DFT results

revPBE run on ordered In0.5Al0.5Te, 2D form (remark: doubtful) finished: conduction band minimum below the vacuum level = 3.45 eV
DFT (PBEsol) run on Zr4CN3 in R-3m finished: length of lattice vector a = 3.241 Å, unit-cell parameter c = 31.75 Å